DFT results

dehydrated a-SiO₂ (strained, exposed Si sites, 1.4 free OH nm⁻²), C atom (in C4F6; bonded to F and 2 C, and to Si of the surface) of reacted hexafluorobutadiene (inserted into a surface Si-O bond), at a coverage of 0.69/nm² by r2SCAN+rVV10 (remark: one small patch, and a learned potential made the glass; the surface is metastable, as it has a lower form; other products may be lower) → C-F bond distance 1.41 Å, smallest bonded C–C distance 1.49 Å, maximum bond distance r_max(C–C) 1.55 Å, adsorbate–surface C–Si bond length 1.91 Å, vertical distance above the highest heavy atom of the adsorbate-free surface 0.0 Å
gaseous (hexafluoroacetylacetonato)(vinyltrimethylsilane)copper (Cu(hfac)(vtms)), C atom (bonded to 3 F and C; one of 2 alike), molecule in isolation by r2SCAN+rVV10 → C-F bond distance 1.34 Å, length of the C–C bond 1.54 Å
Al₂O₃(0001) (α phase, clean surface), C atom (in CF; bonded to F, and to O and Al of the surface) of reacted CF2 (split into CF (on Al and O) and F (on Al)), at a coverage of 0.73/nm² by r2SCAN+rVV10 (remark: other products may be lower) → C-F bond distance 1.31 Å, adsorbate–surface C–O bond length 1.29 Å, adsorbate–surface C–Al bond length 2.19 Å, vertical distance above the highest heavy atom of the adsorbate-free surface 1.3 Å
clean MgO(100), C atom (bonded to 2 F, and to O and Mg of the surface) of intact adsorbed CF2, at a coverage of 0.71/nm² by r2SCAN+rVV10 (remark: at best metastable, as a reacted form is lower) → C-F bond distance 1.45 Å, adsorbate–surface C–O bond length 1.40 Å, adsorbate–surface C–Mg bond length 2.14 Å, vertical distance above the highest heavy atom of the adsorbate-free surface 1.3 Å
silicon (100) surface in the 2×1 reconstruction with one chlorine atom bonded to each dimer atom, C atom (in CF2; bonded to 2 F, and to 2 Si of the surface) of reacted CF2 (inserted into a surface Si-Si bond), at a coverage of 0.85/nm² by r2SCAN+rVV10 (remark: other products may be lower) → C-F bond distance 1.39 Å, adsorbate–surface C–Si bond length 1.92 Å, vertical distance above the highest heavy atom of the adsorbate-free surface -1.0 Å
O-precovered Ru(0001) (0.25 ML, hcp sites, 2×2), C atom (in C4F5; bonded to F and 2 C, and to Ru of the surface; one of 2 alike) of reacted hexafluorobutadiene (split into F (on Ru) and C4F5 (on O and Ru)), at a coverage of 0.99/nm² by r2SCAN+rVV10 (remark: other products may be lower) → C-F bond distance 1.38 Å, smallest bonded C–C distance 1.50 Å, maximum bond distance r_max(C–C) 1.53 Å, adsorbate–surface C–Ru bond length 2.17 Å, vertical distance above the highest heavy atom of the adsorbate-free surface 0.8 Å
clean RuAl(110), C atom (in CF; bonded to F, and to 2 Ru of the surface) of reacted CF2 (split into CF (on Ru) and F (on Al)), at a coverage of 1.00/nm² by r2SCAN+rVV10 (remark: other products may be lower) → C-F bond distance 1.33 Å, adsorbate–surface C–Ru bond length 1.93 Å, vertical distance above the highest heavy atom of the adsorbate-free surface 1.2 Å
bare W(110), C atom (in C4F3; bonded to F and C, and to 2 W of the surface) of reacted hexafluorobutadiene (split into 3 × F (on W) and C4F3 (on W)), coverage 0.88 per nm² by r2SCAN+rVV10 (remark: other products may be lower) → C-F bond distance 1.37 Å, length of the C–C bond 1.40 Å, d_min(C_ads–W_surf) 2.15 Å, maximum bond length r_max(C–W_surf) 2.35 Å, vertical distance above the highest heavy atom of the adsorbate-free surface 1.9 Å